Sc4Au6CuAg (I4mm) | WC (remark: doubtful: it includes the strain energy of another functional's geometry) | E_mix (ref. Sc₂Au₃Ag and Sc₂Au₃Cu, both P4mm): 6.451 meV atom⁻¹